Simulation summary

DD-RSH-CAM with spin-orbit coupling gives SnSi3S8 (space group P1) a calculated band-gap energy of 4.39 eV.
HSE06 predicts that LiMgCo2H6 (space group P4/mmm) has a calculated band-gap energy of 0.00 eV.
r2SCAN+U gives Cd2CoFeO6 (space group P21/c) a calculated band-gap energy of 0.09 eV.
r²SCAN predicts that HfRhGe (space group Pnma) has a calculated band-gap energy of 0.00 eV.